CoY2Zn (Fm-3m, cubic) | MACE-MPA-0 (machine-learned potential) | bulk modulus 74 GPa
Al5Pd6 (Immm, orthorhombic) | MEAM (force field) | bulk modulus 144 GPa
Ba3Cu6Ge2Si (C2/m, monoclinic) | PBEsol | bulk modulus 61 GPa
Cu3SbSe3Te (Cm, monoclinic) | PET-OMAD-S (machine-learned potential) | bulk modulus 63 GPa
K2PtCl6-type rubidium hexachlorotitanate | r2SCAN | bulk modulus 16 GPa
Ge2Ir3Mn3SiZr3 (Imm2, orthorhombic) | PBEsol | bulk modulus 222 GPa
HfN2W (P-6, hexagonal) | PET-MAD-S 1.6 (machine-learned potential) | bulk modulus 283 GPa
HfZrW4 (F-43m) | PBEsol | bulk modulus 231 GPa